SevenNet-l3i5 (machine-learned potential) run on HfSiC2 (R3m) (remark: doubtful: the cell is unstable against strain in DFT) finished: C44 = 35.90 GPa, VRH Poisson's ratio = 0.339